At the r2SCAN+D4 level, orthorhombic AgAuSe (silver gold selenide) (space group No. 67) shows a total magnetic moment per atom of 0.0 μB per atom.
When MnO2 (Pnma) is measured, the density is 4.83 g/cm³ (ramsdellite, measured specific gravity). At the r2SCAN+U level, ramsdellite MnO$_{2}$ shows a crystallographic density D$_{x}$ of 4.83 g/cm³ and an energy above the lowest-energy combination of other phases of -67 meV/atom.
According to r²SCAN, BaZn2As2 (space group P-3m1) has a total magnetic moment per atom of 0.0 μB per atom.
At the r2SCAN+rVV10 level, trigonal MgMo$_{2}$N$_{4}$H$_{2}$ (space group No. 164) shows a volume of 9 A^3/atom.
According to r²SCAN, the (100) facet of monoclinic CdAlSiAs$_{3}$ (space group No. 4) has an ionization potential of 5.5 eV.
According to r2SCAN+rVV10, orthorhombic La$_{2}$RuN$_{3}$ (lanthanum ruthenium nitride) (space group No. 71) has a largest atomic magnetic moment of 0.96 Bohr magnetons, a volume magnetization μ$_{0M}$ of 0.00 T, an abs((N_↑ − N_↓)/(N_↑ + N_↓)) at E$_{F}$ of 0.00 % and an energy gain of the FM state over the most stable alternative spin configuration of -79 meV per magnetic atom.
At the PBEsol+U level, rhombohedral Rb$_{2}$Ba$_{2}$FeNb$_{3}$O$_{12}$ (space group No. 160) shows an ε(0) of 211.
At the r²SCAN level, tetragonal Cu$_{2}$BeSiSe$_{4}$ (space group No. 121) shows a K$_{0}$ of 76 GPa.
According to G0W0@r2SCAN, orthorhombic BiSb (bismuth antimonide) (space group No. 51) has an inelastic lifetime τ of 2 eV electrons in the G0W0 approximation of 13.9 fs, a mean free path for inelastic scattering of 2 eV electrons at the G0W0 level of 18.2 nm, a mean free path for inelastic scattering of 5 eV electrons at the G0W0 level of 2.1 nm, an inelastic lifetime τ of 2 eV holes in the G0W0 approximation of 14.5 fs and a G0W0 hole inelastic mean free path at 2 eV of 13.9 nm.
At the r²SCAN level, the (111) facet of c-BP (remark: may be polar) shows a surface energy γ of 2.7 J m⁻².
According to r2SCAN+rVV10, Cs2CdTe2 (space group Ibam) has a shear elastic modulus of 5 GPa and a Young's modulus E of 13 GPa.
At the GGA-PBEsol level, tetragonal Ti$_{9}$Ge$_{4}$Si$_{3}$ (space group No. 121) shows a crystallographic density D$_{x}$ of 5.57 g/cm³, an energy above the lowest-energy combination of other phases of 60 meV/atom and a Fermi-level density of states of 0.45 per eV per atom.